First-principles data

| crystal | symmetry | system | method | remark | result | experiment |
|---|---|---|---|---|---|---|
| AuCo$_{2}$Fe$_{2}$Ti | Imm2 | - | TM | doubtful: it includes the strain energy of another functional's geometry | E$_{f}$ -0.16 eV atom⁻¹ | - |
| ordered MgS0.2Se0.2Te0.6 | R3m | - | hybrid DFT (HSE06) | without LO-TO splitting | highest-frequency Γ mode without LO–TO splitting 371 cm^-1 | - |
| AgVGe | P4/nmm | on the lattice of MgVGe | DFT (r2SCAN) | - | density of states within about 0.2 eV of the Fermi energy 0.917 states/eV per atom; ħω_p (directional average) 3.907 eV; intraband plasma frequency ω$_{p}$ (E ∥ ab) 4.343 eV; intraband plasma frequency ω$_{p}$ (E ∥ c) 2.839 eV; direction-averaged ρλ 11.01 10⁻¹⁶ Ω m²; product of resistivity and electron mean free path in the ab plane 9.247 10⁻¹⁶ Ω m² | - |
| In$_{2}$Ir | C2/m | (001)-plane biaxial strain: +4.5% | MACE-MPA-0 (machine-learned potential) | - | lowest zone-center optical phonon frequency (negative if imaginary) 66.63 cm^-1 | - |
| BeO | P4$_{2}$/mnm | (110)-plane biaxial strain: +1.5% | DFT (PBEsol) | - | total (electronic + ionic) dielectric constant 7.2 | unstrained BeO (P63mc): static permittivity 6.9 (ceramic, at 1 MHz) |
| ZnHg$_{2}$Cd$_{2}$Se$_{5}$ | Cm | (001)-plane biaxial strain: -1.5% | DFT (r2SCAN) | without LO-TO splitting | highest-frequency Γ mode without LO–TO splitting 209 cm^-1 | - |
| Zn$_{2}$OSe | I$\bar{4}$2d | - | v2-sregTM | - | calculated lowest direct bandgap 0.892 eV | - |
| MgCN2 | R-3m | +2.25% biaxial strain in the (0001) plane, other dimensions held | DFT (PBEsol) | - | strain energy 5.780 meV per atom; direction-averaged in-plane stress σ$_{ip}$ (positive for tension) 3.902 GPa | - |
| IrCdLiH$_{6}$ | F$\bar{4}$3m | - | BLYP+D3(BJ)+SOC | - | hole effective mass (harmonic mean over directions) 1.140 m0; G$_{Hill}$ 24.58 GPa; VRH Young's modulus 65.85 GPa; elastic stiffness c11 101.3 GPa; elastic stiffness c12 51.77 GPa | - |
| Al$_{6}$CuIr | P4/mmm | - | PET-MAD-S 1.6 (machine-learned potential) | - | E$_{f}$ -0.32 eV atom⁻¹ | - |
| Ir$_{2}$B$_{3}$ | P6$_{3}$/mmc | - | hybrid DFT (HSE06) | without LO-TO splitting | highest-frequency Γ mode without LO–TO splitting 688 cm^-1 | - |
| SnSbSe$_{3}$ | R$\bar{3}$ | - | HSE06+D3(BJ) | - | calculated VBM–CBM gap 0.00 eV | - |
| BiZnI | Cmcm | -1.6% axial strain in the [001] direction | r2SCAN+D3(BJ) | - | maximum first-shell Zn–neighbour separation r$_{max}$ 2.696 Å; mean transverse normal strain 0.618 % | - |
| B1 LiCl | - | - | GLLB-SC | - | calculated lowest direct bandgap 10.62 eV | band gap 9.4 eV (NaCl structure) |
| Ta$_{2}$ZrC | Cmmm | (001) plane strained biaxially by +2%, remaining dimensions unchanged | optPBE-vdW | - | density of states within about 0.2 eV of the Fermi energy 0.606 states/eV per atom; average v$_{F}$ 3.326 10⁵ m/s; strain energy 17.77 meV per atom; direction-averaged in-plane stress σ$_{ip}$ (positive for tension) 8.252 GPa | - |
| V$_{3}$NbTa | Cm | - | DFT (PBEsol) | - | longitudinal sound velocity v$_{l}$ (polycrystalline) 4.910 km s⁻¹; transverse sound velocity v$_{t}$ of the polycrystalline aggregate 1.727 km s⁻¹; Debye temperature Θ$_{D}$ from the average sound velocity 237.5 K | - |
| Sn$_{4}$Ni$_{3}$ | C2/m | external pressure of 15 GPa | PET-OMat-S (machine-learned potential) | without LO-TO splitting | highest-frequency Γ mode without LO–TO splitting 297 cm^-1 | - |
| Ti$_{3}$Te | Pm$\bar{3}$m | - | MACE-MPA-0 (machine-learned potential) | - | E$_{f}$ -0.29 eV atom⁻¹ | - |
| CdZn$_{3}$Mg$_{2}$Se$_{4}$Te$_{2}$ | P1 | - | DFT (PBEsol) | without LO-TO splitting | highest-frequency Γ mode without LO–TO splitting 287 cm^-1 | - |
| NiTi$_{2}$B$_{2}$ | Cmmm | - | AM05 | - | density of states within about 0.2 eV of the Fermi energy 0.655 states/eV per atom | - |
| CdZnMg$_{2}$Li$_{4}$As$_{4}$ | I$\bar{4}$2m | - | SCAN | - | cell volume per atom 19.1 Å^3/atom | - |
| BiAg$_{2}$AsO$_{6}$ | C2 | - | PET-OMat-S (machine-learned potential) | - | cell volume per atom 14.4 Å^3/atom | - |
| Rh$_{2}$TaMg | I4/mmm | - | DFT (PBEsol) | without LO-TO splitting | highest-frequency Γ mode without LO–TO splitting 330 cm^-1 | - |
| ZnSrO$_{2}$ | R$\bar{3}$m | (10$\bar{1}$0)-plane biaxial strain: +2% | DFT (r2SCAN) | - | strain energy 6.451 meV per atom; direction-averaged in-plane stress σ$_{ip}$ (positive for tension) 2.737 GPa | - |